BaMgAu2Al2 intermetallic in P-3m1, trigonal / r2SCAN / formation energy: -0.6 eV/atom
thallium magnesium manganese fluoride (Tl4Mg3MnF12) in Im-3m, cubic / HSE06 / sizes of the largest moments within atomic spheres (Mn): 4.30 μB
HgS4SiTl2 in I-42m, tetragonal / r²SCAN+rVV10 / volume: 24 Å³/atom
MnNiPdGa intermetallic in F-43m, cubic / r2SCAN / plasma frequency: 6.82 eV / rms Fermi velocity: 6.46 ×10⁵ m/s / resistivity times mean free path: 7.67 ×10⁻¹⁶ Ω m² / spin polarisation of current: 45 %
AsK2Li4Sb in Pmm2, orthorhombic / r2SCAN / quadrupole coupling size (As): 36.5 MHz / highest NQR line (As): 18.2 MHz
BaPtAl intermetallic in P4/nmm, tetragonal / r²SCAN+rVV10 / colour CIELAB (L*): 82 / colour CIELAB (a*): -1 / colour CIELAB (b*): 15 / colour CIELAB (C*): 15
silver magnesium indium telluride (AgMg2InTe4) in I-42m, tetragonal / r²SCAN+rVV10 / elastic constant (C11): 51.8 GPa / elastic constant (C12): 36.3 GPa / elastic constant (C13): 35.7 GPa / elastic constant (C33): 50.0 GPa / elastic constant (C44): 18.3 GPa / elastic constant (C66): 18.9 GPa
MoPd14Cu intermetallic in P4/mmm, tetragonal / r2SCAN / mean Bader basin volume (Mo): 13.0 Å³ / mean Bader basin volume (Pd): 15.1 Å³ / mean Bader basin volume (Cu): 11.2 Å³
CrZnAl2 intermetallic in I4/mmm, tetragonal / r2SCAN / colour CIELAB (L*): 80 / colour CIELAB (a*): -1 / colour CIELAB (b*): -4 / colour CIELAB (C*): 5
AgInGa4 intermetallic in C2/m, monoclinic / r2SCAN / nearest neighbours (Ga–Ga): 2.65 Å / nearest neighbours (Ag–Ga): 2.72 Å / nearest neighbours (In–Ga): 2.98 Å
Fe2CoPt intermetallic in P4/mmm, tetragonal / r2SCAN / reflectance (450 nm): 61 % / reflectance (550 nm): 62 % / reflectance (633 nm): 65 % / reflectance (650 nm): 65 %
As2PSb in Pm, monoclinic / r²SCAN+rVV10 / mean Bader basin volume (Sb): 25.7 Å³ / mean Bader basin volume (As): 23.0 Å³ / mean Bader basin volume (P): 23.6 Å³